## tantalum disulfide (TaS2), two-dimensional (2D) nanosheet, two layers, turned 180°, S over S
DFT-LDA results
density of electronic states g(E) within roughly 0.2 eV on either side of the Fermi level: 0.739 states/eV per atom
bilayer binding energy: 0.183 J/m²